Calculated properties

When Nb on Hf's site in monoclinic HfO2 [P21/c] (charge -1, spin 1, about C1 symmetry, nucleus: Hf with 7 O at 2.06 to 2.25 Å, 3.38 Å from the atom with the most spin) is calculated with DFT-HSE06 (remark: hardly checked against measurements for such a metal; the isotropic part lacks core polarization), the principal component of A(¹⁷⁷Hf) with the smallest absolute value is 3.00 MHz, the ¹⁷⁷Hf principal hyperfine coupling constant (middle by magnitude) is 3.27 MHz and the principal component of A(¹⁷⁷Hf) with the largest absolute value is 3.70 MHz.
We ran ωB97M-V/C-PCM//B3LYP-D4 on the aqueous cleavage of the Si-C bond of Si(CH2SiH3)F2-CH2SiH3 (a cluster model of SiC or SiCO) by OH⁻ (3 further explicit waters, etchant at 1 mol/L, associative path) (remark: this method missed its lab check) and found that its Gibbs free energy of activation ΔG‡ at 25 °C for the greatest climb from the reactants or any previously reached minimum is 118.6 kJ mol⁻¹ and its base-10 logarithm of the per-bond Eyring rate in s⁻¹ at 25 °C and an etchant concentration of 1 mol L⁻¹ is -8.0.
We ran PBE0-D3(BJ)//ωB97X-D3(BJ) on the Ag + PH3 dissociation channel of the isolated Ag(PH3) molecule (remark: not checked against measurements) and found that its energy required to break the bond at T = 0 K is 0.22 eV.
When the gas-phase dissociative electron attachment e⁻ + Ta(NtBu)(NH2)3 → Ta(NtBu)(NH2)2 + NH2⁻ is calculated with ωB97M-V//ωB97X-D3(BJ) (remark: not checked against measurements), the thermodynamic threshold energy at 0 K is 3.76 eV.
When adsorbed HI on a bare α-Al2O3 (0001) surface (undissociated, 0.73 molecules/nm²) is calculated with rev-vdW-DF2//r2SCAN+rVV10 (remark: not checked against measurements; at best metastable, as a reacted form is lower in r2SCAN+rVV10), the adsorption energy, defined as E(adsorbate/surface) − E(surface) − E(free adsorbate) is -0.50 eV.
When a free pair of neutral cadmium and tellurium atoms (most stable electronic state found, E = 0 for the dissociated atoms) is calculated with scalar-relativistic PBE0 (remark: not checked against measurements), the pair potential V(r) at r = 0.35 Å is 9251.3 eV, the pair potential V(r) at r = 0.4 Å is 6434.0 eV, the pair potential V(r) at r = 0.45 Å is 4674.7 eV, the pair potential V(r) at r = 0.5 Å is 3477.4 eV, the pair potential V(r) at r = 0.6 Å is 1975.5 eV and the pair potential V(r) at r = 0.7 Å is 1147.7 eV.
We ran LAK on r2SCAN geometries on an O atom (bonded to 1 In, 1 Ga and 1 Zn; 3.40 Å from the defect) at interstitial H (charge -1; as a hydroxyl; nearest metals Zn at 2.4 Å, Zn at 2.5 Å, Ga at 2.5 Å, Zn at 2.8 Å and In at 3.1 Å) in amorphous In-Ga-Zn-O (In:Ga:Zn = 1:3:2) (remark: such values missed their lab check; a learned potential made the glass; metals trap two of the electrons, and in HSE06 such forms are almost never as stable as charge +1; includes a lasting rearrangement of the glass) and found that its C_Q(¹⁷O) is 5.07 MHz.
We ran DFT-r2SCAN on a Zn atom (bonded to 3 O; 3.90 Å from the defect) at an O vacancy (charge +2; the missing O was bonded to 4 Zn; nearest metals Zn at 2.3 Å, Zn at 2.7 Å, Zn at 2.8 Å, Zn at 3.4 Å and Zn at 3.7 Å) in amorphous Ga-Zn oxide (Ga:Zn = 1:5) (remark: such values missed their lab check; a learned potential made the glass) and found that its QCC C_Q for Zn-67 is 53.6 MHz and its asymmetry parameter of the nuclear quadrupole interaction is 0.35.
When the gas-phase dissociative ionization e⁻ + Ti(OMe)3(SMe) → Ti(OMe)2(SMe)⁺ + OCH3 + 2 e⁻ is calculated with r2SCAN-D4//ωB97X-D3(BJ) (remark: not checked against measurements), the thermodynamic threshold energy at 0 K is 10.61 eV.
We ran HISS on the point defect Cu_In in c-In2O3 (6-coordinate In site, mean In–O bond length 2.18 Å, spin-only moments 2 μB (charge 0) and 1 μB (charge -1), charge -1 in a higher-lying local minimum) (remark: this method missed its lab check) and found that its acceptor level (−/0) above E_v is 1.80 eV and its acceptor level (−/0) below E_c is 1.74 eV.
When the reaction MoCl5 → MoCl4* + Cl* at a full inhibitor layer of butylamine (bound by BuNH2 → C4H10N* + ½ H2; 5.9 per nm²), less one molecule per cell, on bare Mo(110) (1.54 nm² cell) is calculated with r2SCAN+rVV10 (remark: not checked against measurements; other bonds change too), the energy of the adsorbed products relative to the separated reactants is -5.47 eV.
When the point defect V_O in β-Ga2O3 (charge state +1, total spin 1/2, O site with CN = 3 (avg. O–Ga 1.91 Å), point group ≈ Cs) is calculated with r2SCAN on HSE06 geometries (remark: this charge is never the stable one), the spin population summed over all Ga atoms is 0.62 electrons and the spin population summed over all O atoms is 0.38 electrons.
When diffusion of the Sc self-interstitial along the coincidence interface of Al3Sc(111) with O-terminated α-quartz SiO2(0001) (lattices matched 3:4 by surface cells, in-plane rotation 30°, SiO2 lattice strained to fit by 1.7% and 1.7%) is calculated with DFT-r2SCAN (remark: this method missed its lab check; an idealized interface; metastable, as the host can rebuild around the defect; a path might leave an antisite behind; may depend on the cell's width; a lower structure may exist), the activation energy for migration along [10-1] is 1.87 eV and the activation energy for migration along [-12-1] is 1.87 eV.
We ran HSE06 on r2SCAN geometries on an O atom (bonded to 4 In; 3.81 Å from the defect) at an O vacancy holding one H (charge +1; as H on metal; the missing O was bonded to 2 In and 2 Ga; nearest metals Ga at 2.1 Å, In at 2.2 Å, In at 2.2 Å, Ga at 2.4 Å and In at 3.5 Å) in amorphous In-Ga-Zn-O (In:Ga:Zn = 3:2:1) (remark: such values missed their lab check; a learned potential made the glass; the sign means little, as η is near 1) and found that its C_Q(¹⁷O) is -2.03 MHz.
We ran transition-state theory with Eckart tunneling on ωB97M-V//ωB97X-D3(BJ) on the gas-phase abstraction Rh(acac)3 + H → Rh(CH3C(O)CHC(CH2)O)(acac)2 + H2 (acac: acetylacetonate) (remark: not checked against measurements) and found that its common logarithm of the high-pressure limiting rate coefficient in cm³ molecule⁻¹ s⁻¹ at 100 °C is -14.3, its common logarithm of the high-pressure limiting rate coefficient in cm³ molecule⁻¹ s⁻¹ at 200 °C is -13.5, its common logarithm of the high-pressure limiting rate coefficient in cm³ molecule⁻¹ s⁻¹ at 300 °C is -12.9 and its common logarithm of the high-pressure limiting rate coefficient in cm³ molecule⁻¹ s⁻¹ at 400 °C is -12.5.
When the surface reaction CH3NH_ads → CH3N_ads + H_ads on C54-type TiSi2(131) terminated by both Si and Ti atoms (axis convention a < b < c) is calculated with harmonic transition-state theory on optB88-vdW//rev-vdW-DF2 (remark: the same calculation in rev-vdW-DF2 missed its lab check on barriers), the log₁₀ of the forward rate constant k_f (s⁻¹) at 200 °C is 3.4, the log₁₀ of the forward rate constant k_f (s⁻¹) at 300 °C is 5.1, the log₁₀ of the forward rate constant k_f (s⁻¹) at 400 °C is 6.3 and the log10 of the reverse reaction rate per site in s⁻¹ at unit coverages and 300 °C is -0.1.
When an H atom (neighbours In at 1.73 Å (which has 4 O); nearest O at 2.90 and 2.94 Å) at an O vacancy holding one H (charge -1; as H on metal; the missing O was bonded to 3 In; nearest metals In at 2.1 Å, In at 2.1 Å, In at 2.3 Å, In at 3.5 Å and Zn at 3.5 Å) in a-In-Zn-O (cation ratio In:Zn = 1:5) is calculated with DFT-r2SCAN (remark: such values missed their lab check, which had only other elements; a learned potential made the glass; it may ionize in a larger cell; metals trap two of the electrons, and in HSE06 such forms are almost never as stable as charge +1), the ²H quadrupole coupling constant C_Q is 0.061 MHz and the asymmetry parameter of the nuclear quadrupole interaction is 0.11.
We ran rev-vdW-DF2 on AlH3(N(CH3)3) adsorbed on Rh(111) precovered with 6.0 Cl per nm² (simulation cell of 1.01 nm² in the surface plane) (remark: an adsorbed state may be short-lived; it may split as it lands) and found that its closest Al(ads)–Rh(surf) contact is 2.40 Å, its closest H(ads)–Rh(surf) contact is 1.64 Å, its length of the Al–N bond in the adsorbed state is 1.97 Å, its largest C-N bond length inside the adsorbate is 1.50 Å and its largest Al-H bond length inside the adsorbate is 1.87 Å.
We ran scalar-relativistic r2SCAN on a free pair of neutral phosphorus and lead atoms (projectile: Pb, target: P at rest, energy: lab frame, scattering: classical, potential: repulsive part, state: lowest found) (remark: not checked against measurements) and found that its −(1/N)(dE/dx)_n at E = 769 eV is 758 eV Å², its −(1/N)(dE/dx)_n at E = 2307 eV is 1400 eV Å², its −(1/N)(dE/dx)_n at E = 7690 eV is 2510 eV Å² and its −(1/N)(dE/dx)_n at E = 23069 eV is 3790 eV Å².
We ran r2SCAN+rVV10 on aniline adsorbed on H/Si(100)-(2×1) at one H per dimer atom (lateral cell area: 1.18 nm²) (remark: not checked against measurements) and found that its ΔE_ads for the molecularly adsorbed state (negative = stable) is -0.38 eV.
We ran DFT (LDA) on Al-doped rutile TiO2 with 2 Al replacing Ti and 1 O vacancy per 24 formula units (lowest arrangement found, stress-free, space group Amm2, the ideal rutile cell's axes a ≤ b) (remark: not checked against measurements; functionals disagree on whether it's polar; undoped rutile TiO2 comes out much too soft; includes local shifts around the defects) and found that its mean polar off-centring of titanium along the a axis is 0.013 Å, its average Ti polar off-centering along b is 0.013 Å and its avg. Ti polar shift ∥ c is 0.000 Å.
When the (201) surface of TiSi [Pnma] (outer planes as cut: Ti/Ti/TiSi/Si at depths of 0.0/0.1/0.7/1.3 Å, axes: 6.5 × 3.6 × 5.0 Å) is calculated with rev-vdW-DF2 (remark: not checked against measurements), the surface energy (at mid-range chemical potentials) is 2.83 J/m^2, the surface energy (Si-poor limit) is 2.75 J/m^2 and the surface energy (Si-rich limit) is 2.91 J/m^2.
When gaseous Ni(C2H4)(CO)3 (name: tricarbonyl(ethylene)nickel) is calculated with binary-encounter-Bethe (BEB) theory on Hartree-Fock orbitals with an ωB97M-V threshold (remark: not checked against measurements; its ionization threshold is unsure; Hartree-Fock's electronic state may differ from DFT's), the total electron-impact ionization cross section at 8 eV is 0.0200 Å², the total electron-impact ionization cross section at 10 eV is 0.187 Å², the total electron-impact ionization cross section at 12 eV is 0.505 Å², the total electron-impact ionization cross section at 15 eV is 1.20 Å², the total electron-impact ionization cross section at 20 eV is 3.22 Å² and the total electron-impact ionization cross section at 30 eV is 7.86 Å².
We ran binary-encounter-Bethe (BEB) theory on Hartree-Fock orbitals with an ωB97M-V threshold on gaseous TaHF2 (name: difluorohydridotantalum) (remark: not checked against measurements; Hartree-Fock's electronic state may differ from DFT's; a ground state's spin is unsure) and found that its total electron-impact ionization cross section at 70 eV is 6.58 Å², its total electron-impact ionization cross section at 100 eV is 6.67 Å², its total electron-impact ionization cross section at 200 eV is 5.71 Å², its total electron-impact ionization cross section at 500 eV is 3.60 Å² and its total electron-impact ionization cross section at 1000 eV is 2.25 Å².